DFT results

We ran DFT (r2SCAN) on a W_{i} center in zinc-blende BP (space group F-43m) (uncharged) (remark: rough, as a distortion around the defect is nearly unstable; its structure depends on the supercell's size) and found that its W self-force constant along the softest principal axis is 33.3 eV/Å², its on-site force constant of W along the intermediate principal axis is 35.3 eV/Å² and its on-site force constant of W along the stiffest direction is 35.3 eV/Å². When a W_{Ga} center in wurtzite GaN (space group P63mc) (q = +1, spin state 2S = 2) is calculated with hybrid DFT (HSE06) (remark: from a small supercell, whose images affect the defect strongly), the W self-force constant along the softest principal axis is 20.6 eV/Å², the on-site force constant of W along the intermediate principal axis is 27.2 eV/Å² and the on-site force constant of W along the stiffest direction is 27.2 eV/Å².